DFT results

Task: estimate the r2SCAN+SOC result for the (010) surface of Hf3WC4 (space group C2/m) (8.0 Å film).
Answer: density of states within about 0.2 eV of the Fermi energy 0.306 states/eV per atom

Q: What does rVV10 give for Zr2Fe8SiGe3 (space group Amm2)?
A: The magnetic moment is 0.49 μB per atom.

Q: What does hybrid DFT (HSE06) give for the (110) surface of Cu2CdSiS2Te2 (space group Fmm2) (14.4 Å film)?
A: The conduction band minimum below the vacuum level is 3.93 eV.

Task: estimate the DFT (r2SCAN) result for Ta substituting for Ag in chalcopyrite AgGaTe₂ (on 1 of 8 sublattice sites).
Answer: lattice parameter a 6.346 Å, c-axis length 12.33 Å, mean distance between the dopant and its 4 nearest neighbours 2.663 Å and change in average atomic volume 1.105 %

Q: What does HISS give for Cd substituting for Zn in ZnGaAlS₄ (zinc gallium aluminum sulfide) (space group I4̄) (on 1 of 5 sublattice sites)?
A: The calculated largest eigenvalue gap in the neighborhood of the Fermi level is 4.635 eV and the calculated occupied-unoccupied gap is 4.635 eV.

Task: estimate the hybrid DFT (HSE06) result for Mn substituting for Ag in Ba₂RhAgN (barium rhodium silver nitride) (space group P4/mmm) (on 1 of 6 sublattice sites).
Answer: substitution energy E_sub 1.51 eV

Q: What does optPBE-vdW give for ordered Cs₀.₅Rb₀.₅SbS₂ (space group C2) (remark: doubtful: it includes the strain energy of another functional's geometry)?
A: The enthalpy of formation is -0.87 eV per atom.

Q: What does hybrid DFT (HSE06) give for a neutral Pd vacancy in ordered TiPdNiIn₀.₅Al₀.₅ (space group P4̄m2) (32-atom supercell)?
A: The density of states within about 0.4 eV of the Fermi energy is 0.547 states/eV per atom.

Q: What does HISS give for a 2D slab of AgBrCl (space group Cm) (1 monolayer)?
A: The calculated Eg is 0.00 eV.

Task: estimate the hybrid DFT (HSE06) result for Zr substituting for Ta (site 1 of 2) in Ta₃Nb₄ intermetallic (space group I4/mmm) (on 1 of 15 sublattice sites).
Answer: density of states within about 0.4 eV of the Fermi energy 1.164 states/eV per atom

Q: What does vdW-DF-cx give for the (111) surface plane of Ir₆Al₂B (iridium aluminum boride) (space group Fm3̄m) (d_slab = 18.1 Å) (remark: doubtful: it includes the strain energy of another functional's geometry)?
A: The surface energy is 2.84 J/m2.

Q: What does hybrid DFT (HSE06) give for the (11-20) surface of Li4CaSb2 (space group R-3m) (9.3 Å film)?
A: The mean NN distance is 2.784 Å, the distance between the top and bottom atomic planes of the slab is 7.367 Å and the shortest interatomic distance d_min is 2.671 Å.

Task: estimate the DFT (PBEsol) result for a neutral Ag vacancy in ScPtAg intermetallic (space group P4/nmm) (24-atom supercell).
Answer: density of states within about 0.4 eV of the Fermi energy 0.535 states/eV per atom

Task: estimate the PET-OMAD-S (machine-learned potential) result for Sb substituting for Ge in SrPdAgGe2 (space group I-4m2) (1 in 10).
Answer: substitution energy E_sub -0.17 eV

Q: What does r2SCAN+D3(BJ) give for Fr₄ZnP₂ (francium zinc phosphide) (space group R3̄m)?
A: The calculated largest eigenvalue gap in the neighborhood of the Fermi level is 0.645 eV and the calculated occupied-unoccupied gap is 0.645 eV.

Q: What does DFT (r2SCAN) give for a neutral Nb-on-Zr antisite in ZrNbB2 (space group Amm2) (28-atom cell)?
A: The density of states within about 0.4 eV of the Fermi energy is 0.341 states/eV per atom.